Computed values

Formula; Space group; System; Theory; Remark; Result
bixbyite Sc2O3; -; complex formed by fluorine incorporated on the oxygen sublattice and fluorine incorporated on the oxygen sublattice, charge state 0; r2SCAN; such values missed their lab check; "initial-state O 1s BE shift vs. pristine bulk (one atom, 4.1 Å from defect center) 0.02 eV; initial-state O 1s BE shift vs. pristine bulk (one atom, 4.5 Å from defect center) 0.19 eV"
CH3O adsorbed on Rh(211) precovered with 1.7 acac per nm²; -; 1.78 nm² cell, acac: acetylacetonate; RPBE//rev-vdW-DF2; "the same calculation in rev-vdW-DF2 missed its lab check on clean surfaces; the clean surface's cell may differ in width"; weakening of adsorption relative to the clean surface (positive if weaker) 0.10 eV
zincblende Al0.75Sc0.25N containing substitutional Si (2.08 at.%, cation basis) and C (2.08 at.%, anion basis); -; zero stress, one Al35Sc12SiCN47 special quasirandom structure (SQS); r2SCAN+rVV10; -; "effective coordination of N atoms 3.8; average length of bonds to N 1.932 angstrom; effective coordination of C atoms 3.8; average length of bonds to C 1.927 angstrom"
step Si2H6* + F* → SiH3SiH2* + HF* on the C54 TiSi2(131) surface terminated by Si/Ti (setting a < b < c); -; -; RPBE//rev-vdW-DF2; -; activation barrier from reactants adsorbed at infinite separation 2.08 eV
protolytic elimination of HCl from WO2Cl2 + HBr to form WO2BrCl in the gas phase; -; -; ωB97X-D3(BJ); -; "internuclear separation of the reacting W–Cl bond in the first reactant 2.25 angstrom; Mayer bond order of the reacting W-Cl bond in the first reactant 1.09; first reactant's Hirshfeld charge on tungsten 0.78 e; internuclear distance of the reacting H–Br bond in the second reactant 1.42 angstrom; Mayer bond index for the H-Br bond that reacts in the second reactant 0.99"
hydroxylated α-Al2O3(0001) with 15.3 bridging OH per nm²; -; "reaction O-GaEt2* + H2O → O-GaEt(OH)* + C2H6 (co-reactant's ligand exchange; following O-H* + GaEt3 → O-GaEt2* + C2H6; the grafted Ga is bonded to one O and one OH of the surface), 1.37 nm² supercell"; r2SCAN+rVV10; charges from the smooth valence density; "Bader atomic charge on the reacting Ga centre at the saddle point 1.60 e; Bader atomic charge on the reacting C centre at the saddle point -0.41 e; Bader atomic charge on the reacting O centre at the saddle point -1.28 e; Bader atomic charge on the reacting H centre at the saddle point 0.43 e"
amorphous In-Zn oxide (In:Zn = 2:1); -; O atom (bonded to 2 In and 1 Zn at 1.90 to 2.08 Å), defect-free, quenched sample 7; r2SCAN with semicore states; "such values missed their lab check; a learned potential made the glass"; ¹⁷O QCC (C_Q) 5.29 MHz
tetragonal TiSrO3; -; zinc incorporated on the titanium sublattice, charge -1, spin 1/2, about C1 symmetry, nucleus: O with 2 Ti at 1.98 to 2.10 Å and 3 Sr at 2.70 to 2.80 Å, 2.34 Å from the atom with the most spin; r2SCAN on HSE06 geometries; "this charge is never the stable one; some of the distortion may be the host's own"; "nuclear quadrupole coupling constant of ¹⁷O -6.06 MHz; N↑ − N↓ in the atom's Voronoi cell 0.386 electrons"
NbSi2; P6_222, hexagonal; C40 structure, (0001)[01-10] shear, all other stress components relaxed; r2SCAN; -; lowest zone-center optical phonon frequency at 19.7% shear strain (negative if imaginary) 2.88 THz
zinc-blende GaAs; -; complex formed by an arsenic vacancy and gallium on the arsenic site, charge 0, spin 1/2, about C1 symmetry, nucleus: Ga with 3 As at 2.43 to 2.51 Å and 1 Ga at 2.48 Å, 2.48 Å from the atom with the most spin; HSE06; the isotropic part lacks core polarization; "A_iso(⁶⁹Ga) 488 MHz; anisotropic part (A∥ − a_iso)/2 of the ⁶⁹Ga hyperfine interaction 38.7 MHz"
gas-phase dissociative ionization e⁻ + W(CO)5(SMe2) → W(CO)5 + Me2S⁺ + 2 e⁻; -; -; r2SCAN-D4//ωB97X-D3(BJ); not checked against measurements; thermochemical reaction threshold ΔE(0 K) 10.01 eV
Cl-terminated (-111) surface of monoclinic HfO2 with 9.2 Cl atoms per nm²; -; ligand transfer Cl* + HCOOH → HCOO* + HCl, which hands HCOO to a top Hf atom (originally bonded to 4 O and 3 Cl), 1.31 nm² surface cell; rev-vdW-DF2//r2SCAN+rVV10; "not checked against measurements; a far lower form of the product probably exists; includes the strain of a crowded layer; the product has a lower form"; reaction energy ΔE = E(separated products) − E(separated reactants) 0.23 eV
O vacancy with 2 N in place of 2 O beside it near the interface of amorphous Al2O3 on β-Ga2O3(-201); -; depth in a-Al2O3 = 1.1 Å, relative to interface 1; HSE06; "one site in one model; one charge is only metastable; this method missed its lab check"; E(-1/-2) − EV(β-Ga2O3) 4.65 eV
P on the Cu site at the metastable θ-CuAl2(001) (Al-terminated)‖WC-type TaN(0001) (N-terminated) coincidence interface; -; areal solute density 1/1.08 nm⁻², commensurate 3:15 surface cells, θ = 15°, ε(TaN) = 0.1%, -3.7%; PBEsol; "not checked against measurements; an idealized interface, with no sites tried inside the TaN; the clean interface may be only metastable; a lower structure may exist"; lowest segregation energy, referenced to a substitutional site in bulk CuAl2 (negative values favour segregation) -0.97 eV
amorphous mixed oxide of indium, gallium and zinc in the atomic proportions 3:1:2; -; "O atom (of a hydroxyl; neighbours Ga at 1.86 Å (which has 5 O), In at 2.11 Å (6 O); H at 1.015 Å; 1.01 Å from the defect) at interstitial H (charge +1; as a hydroxyl; nearest metals Ga at 2.3 Å, In at 2.7 Å, In at 2.7 Å, In at 2.9 Å and In at 2.9 Å)"; r2SCAN with a full core hole; "such values missed their lab check; a learned potential made the glass; includes a lasting rearrangement of the glass"; "shift in the O K-edge absorption threshold with respect to the same atom without the defect 1.39 eV; O K-edge absorption centroid shift relative to the same atom without the defect 1.50 eV"
InAlP2 (P-4m2) with Te on 6.25% of the P sites (1.4×10²¹ cm⁻³); -; ordered alloy, periodic array of neutral dopants, at the undoped r2SCAN lattice, no spin-orbit coupling; r2SCAN; the same calculation in HSE06 missed its lab check; "electron optical mass (pristine host, rigid-band model, same carrier concentration) 0.446 m₀; unscreened Drude plasma frequency of the pure host with equivalent rigid-band electron doping 2.05 eV"
ordered Mg0.25Zn0.75Se; P-43m, cubic; arsenic incorporated on the selenium sublattice, atomically ordered alloy; HSE06; "a charge may not be stable; the host's gap may be too narrow; not checked against measurements"; "(+2/+1) level relative to the valence band maximum 0.06 eV; (+2/+1) level's depth below the conduction band minimum 2.58 eV"
glassy InGaZnO4; -; "O atom (bonded to 1 In, 1 Ga and 1 Zn; 2.56 Å from the defect) at an O vacancy holding one H (charge -1; as H on metal; the missing O was bonded to 2 Ga and 1 Zn; nearest metals Ga at 1.4 Å, Zn at 1.9 Å, Ga at 2.3 Å, Ga at 3.0 Å and Zn at 3.4 Å)"; r2SCAN; "not checked against measurements; a learned potential made the glass; it may ionize in a larger cell; metals trap two of the electrons, and in HSE06 such forms are almost never as stable as charge +1; without the cell's charged background, about 0.2 eV higher per unit of positive charge; with the core hole its sign may differ"; "O 1s binding energy shift without final-state effects, relative to the O average in the defect-free film -0.41 eV; ΔEB(O 1s, initial state) with respect to the same site in the defect-free cell -0.24 eV"
GaN(10-10), with one NH2 on each top Ga and one H on each top N; -; reaction NH2* + N2H4 → NHNH2* + NH3 (surface group's replacement), 0.99 nm² cell; ωB97M-V//r2SCAN+rVV10; not checked against measurements; "adsorption energy before reaction, E(adsorbed) − E(separated) -0.55 eV; net reaction energy including product desorption, from separated reactants to separated products -0.01 eV; reaction energy ΔE, separated reactants → separated products, at the most favorable site found -0.17 eV; E_rxn with the gaseous product still adsorbed, relative to the separated reactants -0.40 eV; E_des (product) 0.39 eV"
amorphous oxide of In and Zn in the atomic ratio 1:1; -; "Zn atom (bonded to 4 O; 3.23 Å from the defect) at an O vacancy with one H 2.2 Å away (charge -1; as H on metal; the missing O was bonded to 2 In and 1 Zn; the metals nearest to the vacant site are In at 1.6 Å, In at 1.8 Å, Zn at 2.3 Å, In at 3.2 Å and In at 3.3 Å)"; r2SCAN; "not checked against measurements; a learned potential made the glass; the structure isn't a minimum in HSE06; it may ionize in a larger cell; metals trap two of the electrons, and in HSE06 such forms are almost never as stable as charge +1; without the cell's charged background, about 0.2 eV higher per unit of positive charge; with the core hole its sign may differ"; "Zn 1s binding energy shift without final-state effects, relative to the Zn average in the defect-free film 0.06 eV; ΔEB(Zn 1s, initial state) with respect to the same site in the defect-free cell 0.16 eV"
a free-standing (001) film of 6 cation layers cut from α-PbO2-type (Pbcn) SnO2; -; indexed on a 4.7 × 5.7 × 5.2 Å cell, 2×1 cell, with 3 HF taken up on each face per 54 Å² cell; r2SCAN on r2SCAN+rVV10 geometries; not checked against measurements; "surface formation energy (mean of both faces, relative to the crystal and free HF at 0 K) -0.14 J m-2; E_rel (refs. bulk P42/mnm rutile and free HF, 0 K) 11.8 meV per cation; bulk energy of the corresponding polymorph with respect to rutile (P42/mnm) 50.4 meV per cation; ΔE_ads per HF vs. the bare slab (exothermic if negative) -2.025 eV"
sinoite (Si2N2O); -; bismuth incorporated on the silicon sublattice, spin magnetic moments of 0 and 1 μB in charge states -1 and -2, respectively; HISS + one-dimensional multiphonon theory with HSE06 coupling; "it has rearranged away from the named sites; one charge is never the lowest (negative U); such values missed their lab check badly, and real capture can be far faster"; direct multiphonon electron capture cross-section at 300 K, charge state -1 2e-20 cm²
wurtzite AlN; P6_3mc, hexagonal; complex formed by carbon incorporated on the nitrogen sublattice and boron incorporated on the aluminum sublattice, charge -1, Cs symmetry, atom: the defect's B, with 1 C and 3 N as neighbours; r2SCAN; -; "Einstein frequency along the stiffest axis (all other atoms fixed) 730 cm⁻¹; Einstein wavenumber along the intermediate principal axis (all other atoms fixed) 551 cm⁻¹; lowest vibrational wavenumber from the single-atom partial Hessian (all other atoms frozen) 505 cm⁻¹"
O vacancy plus N close to the interface between amorphous SiO2 and β-phase Ga2O3(-201); -; β-Ga2O3, 1.0 Å from interface 1; r2SCAN; "one site in one model; a metastable level in HSE06; includes a wider rearrangement of the stack; the same calculation in HSE06 missed its lab check"; "E(+2/+1) − EV(β-Ga2O3) 0.83 eV; E(+1/0) − EV(β-Ga2O3) 0.33 eV"